DFT results

Formula & Symmetry & System & Theory & Result \\
\hline
TaCu8 & I4/mmm & - & TM & density of states within about 0.2 eV of the Fermi level 0.385 states/eV per atom \\
MnFeCo3PtNi2 & #10 & ε_biax = +3.6% in the (001) plane & rVV10 & density of states within about 0.2 eV of the Fermi level 1.111 states/eV per atom; spin polarisation near the Fermi level -25.56 %; largest spin moment on one atom 3.033 μB \\
AlSb & R-3m & at 6 GPa & TPSS & density of states within about 0.2 eV of the Fermi level 0.496 states/eV per atom; mean Fermi velocity 14.50 10⁵ m/s \\
SbSO & #139 & under 2 GPa & DFT (LDA) & density of states within about 0.2 eV of the Fermi level 0.114 states/eV per atom \\
Ti3Mo2C2N3 & R3m & at 5 GPa & DFT (PBEsol) & density of states within about 0.2 eV of the Fermi level 0.474 states/eV per atom \\
InGaAl2P4 & P222 & - & DFT (PBEsol) & density of states within about 0.2 eV of the Fermi level 0.307 states/eV per atom \\
AgSmS2 & #166 & - & SCAN+rVV10 & density of states within about 0.2 eV of the Fermi level 1.389 states/eV per atom; mean Fermi velocity 0.571 10⁵ m/s; spin polarisation near the Fermi level 94.98 %; largest spin moment on one atom 5.127 μB \\
MnCu4Al5 & P4/mmm & - & PBEsol+SOC & density of states within about 0.2 eV of the Fermi level 0.355 states/eV per atom; largest spin moment on one atom 1.080 μB; largest orbital moment on one atom, in size 0.023 μB \\